Calculated properties

Calculations on the etch step (*Ge)GeHF2 → *GeF + GeHF(g) (GeHF leaving) on Ge(111), with one H on each top Ge atom (1.25 nm² cell) with r²SCAN+rVV10 yield a length of the new Ge-F bond in the product of 1.77 Å.